Task: estimate the r2SCANh result for Sn₂Zn₇Na₂As₈ [P-4m2].
Answer: formation enthalpy -0.4 eV atom⁻¹